According to HSE, Ir₂Pt (space group #63) (remark: doubtful: it includes the strain energy of another functional's geometry) has a formation energy of 0.1 eV/atom.
At the MS-PBEl level, Ba4AsP (space group P4/mmm) (remark: doubtful: it includes the strain energy of another functional's geometry) shows a formation energy of -0.9 eV/atom.
At the LAK level, Cd3S2Te (space group C2/c) (remark: doubtful: it includes the strain energy of another functional's geometry) shows a formation energy of -0.6 eV/atom.
According to MACE-MPA-0 (machine-learned potential), ordered ZrFe₄Si₁.₅Ge₀.₅ (space group #38) has a formation energy of -0.4 eV/atom.
At the optB86b-vdW level, Mg₄PtCu (space group #97) (remark: doubtful: it includes the strain energy of another functional's geometry) shows a formation energy of -0.4 eV/atom.
According to PET-OMat-S (machine-learned potential), ZrIrSb (space group P-42m) has a formation energy of -0.7 eV/atom.
According to rMS-RPBEl, La2Pd6Ga (space group C2/m) (remark: doubtful: it includes the strain energy of another functional's geometry) has a formation energy of -0.8 eV/atom.
At the HSE level, In₄Sn₅ (space group #12) (remark: doubtful: it includes the strain energy of another functional's geometry) shows a formation energy of 0.1 eV/atom.
According to r2SCAN+rVV10, ReSeTe (space group #216) has a formation energy of -0.3 eV/atom.
According to GGA-PBEsol, Fe₃Ni₄ (space group #71) has a formation energy of -0.1 eV/atom.
According to AM05, TiHf₂NbC₄ (space group #160) (remark: doubtful: it includes the strain energy of another functional's geometry) has a formation energy of -0.9 eV/atom.
At the vdW-DF-cx level, GeScGaTe₄ (space group #82) shows a formation energy of -0.4 eV/atom.
According to GAM, Be2Ge2PAs3 (space group C2) has a formation energy of 0.1 eV/atom.
According to GGA-PBEsol, ordered Li₂Mg₀.₅Cd₀.₅CoN₂ (space group #6) (remark: not the ground state; doubtful: it relaxed to a cell whose proportions differ from the given one's by over 8%) has a formation energy of -0.1 eV/atom.
At the HSE level, CaYAgAl (space group #216) (remark: doubtful: it includes the strain energy of another functional's geometry) shows a formation energy of -0.3 eV/atom.
According to r2SCAN+rVV10, ordered InP₀.₅As₀.₅ (space group #29) has a formation energy of -0.2 eV/atom.